DFT results

At the SevenNet-l3i5 (machine-learned potential) level, a neutral Rb vacancy in RbF (P63/mmc) (32-atom cell, F-rich) shows an E_form of -1.58 eV.

At the GGA-PBEsol level, neutral antisite Hf on the Zr sublattice (14-fold site) in Al2Zr3Hf3N2 (Amm2) (30-atom supercell, referenced to the pure elements) shows an E_form of 0.05 eV.

At the PBE+D3(BJ) level, a neutral Li interstitial in 2H-molybdenum diselenide (24-site supercell, μ_Se at the Se-rich limit) shows an E_form of -0.36 eV.

According to GGA-PBE, a neutral Ti-site vacancy in Nb2TiCN2 (P-3m1) (24-atom supercell, referenced to the pure elements) has an E_form of 2.75 eV.

At the GGA-PBEsol level, a neutral Pd-site vacancy in CsCl-type PdMg (Pm-3m) (32-site supercell, μ_Mg at the Mg-rich limit) shows an E_form of 0.10 eV.

At the GGA-PBEsol level, a neutral O interstitial in TiSi2-type titanium digermanide (36-site supercell, μ_Ge at the Ge-rich limit) shows an E_form of -0.74 eV.

At the SevenNet-l3i5+D3(BJ) (machine-learned potential) level, neutral antisite Mg on the Zn sublattice (site 2 of 2) in Zn2CdMg3Se6 (P3m1) (36-atom supercell, referenced to the pure elements) shows an E_form of -1.18 eV.

According to PET-OMat-S (machine-learned potential), a neutral Y-site vacancy (site 2 of 3) in LuY3La2O9 (Cm) (30-atom supercell, referenced to the pure elements) has an E_form of 12.20 eV.

According to PET-MAD-S 1.6 (machine-learned potential), a neutral Sb-site vacancy in In2SbAs (P-4m2) (32-atom supercell, referenced to the pure elements) has an E_form of 2.53 eV.

At the GGA-PBEsol level, a neutral Na-site vacancy in sodium perrhenate (C2/c) (24-atom supercell, referenced to the pure elements) (remark: doubtful: it relaxed to a cell whose proportions differ from the given one's by over 8%) shows an E_form of 5.66 eV.

According to PBE+D3, the neutral H self-interstitial in KRbH2 (R-3m) (28-atom supercell, referenced to the pure elements) (remark: doubtful: it includes the strain energy of another functional's geometry) has an E_form of 1.28 eV.

At the AM05 level, a neutral O vacancy (site 2 of 2) in Na5ReO6 (C2/m) (36-atom cell, from the pure elements) (remark: doubtful: it includes the strain energy of another functional's geometry) shows an E_form of 4.82 eV.

According to PET-MAD-S 1.6 (machine-learned potential), a neutral Hg-site vacancy (2-fold site) in HgCdTe2 (P1) (24-atom supercell, referenced to the pure elements) has an E_form of 1.11 eV.

According to MACE-MPA-0 (machine-learned potential), a neutral N-site vacancy (next to 2 Ti and 4 Zr) in ZrTiN2 (P4/mmm) (32-atom supercell, referenced to the pure elements) has an E_form of 2.86 eV.

At the vdW-DF-C09 level, a neutral N vacancy (site 3 of 4) in TaMoN2 (P3m1) (32-atom cell, from the pure elements) (remark: doubtful: it includes the strain energy of another functional's geometry) shows an E_form of 2.56 eV.

At the PET-OMat-S (machine-learned potential) level, neutral antisite Nb on the Ta sublattice (site 2 of 2) in Nb3Ta2HfN6 (Pm) (24-atom supercell, referenced to the pure elements) shows an E_form of 0.02 eV.